{"formula": "GaAs", "case": "defect pair of a carbon-on-arsenic substitution and a gallium-on-arsenic antisite, charge 0, spin 1/2, about Cs symmetry, nucleus: Ga with 1 Ga at 2.38 Å and 3 As at 2.45 to 2.47 Å, 2.38 Å from the atom with the most spin", "xc": "HSE06", "remark": "probably depends on the cell's size; rough, as it's sensitive to the k-mesh; the isotropic part lacks core polarization", "principal value of A(⁶⁹Ga) closest to zero [MHz]": -71.3, "gallium-69 hyperfine parameter along the principal axis of second-strongest coupling [MHz]": -71.9, "gallium-69 hyperfine parameter along the principal axis of strongest coupling [MHz]": -76.0}
{"formula": "wurtzite GaN", "sg": "P63mc", "case": "Al on Ga's site next to Mg on Ga's site, charge 0, spin 1/2, about C1 symmetry, nucleus: Ga with 4 N at 1.91 to 1.96 Å, 5.0 Å from the atom with the most spin", "xc": "HSE06", "remark": "may not be the lowest state of this charge; not fully relaxed; the cell is far too small for this state; the isotropic part lacks core polarization", "principal value of A(⁶⁹Ga) closest to zero [MHz]": -26.1, "gallium-69 hyperfine parameter along the principal axis of second-strongest coupling [MHz]": -30.7, "gallium-69 hyperfine parameter along the principal axis of strongest coupling [MHz]": -31.3}